[r2SCAN] LiOsO2F2 (space group I41md): volume = 10.5 Å³ per atom
[r2SCAN] Ti2In (space group No. 139): volume = 18.8 Å³ per atom
[HSE06] Mg3Nb2O8 (space group No. 64): volume = 12.0 Å³ per atom
[r2SCAN] LiPdH (space group No. 123): volume = 10.0 Å³ per atom
[HSE06] minrecordite (CaZn(CO3)2): volume = 10.8 Å³ per atom
[r2SCAN] Cr2SeSBr (space group No. 62): volume = 23.9 Å³ per atom
[r2SCAN] ZrMoC2 (space group No. 194): volume = 11.4 Å³ per atom
[r2SCAN] Ta3Os3BeSi2 (space group No. 189): volume = 14.2 Å³ per atom
[r2SCAN+rVV10] ordered Cd0.5Zn0.5Cl2 (space group No. 10): volume = 24.6 Å³ per atom
[r2SCAN+rVV10] K2CrS2 (space group No. 72): volume = 26.1 Å³ per atom
[r2SCAN] Ag6Mg2Ni3O8 (space group No. 10): volume = 12.1 Å³ per atom
[r2SCAN] ScTiNiB6 (space group Pmma): volume = 8.7 Å³ per atom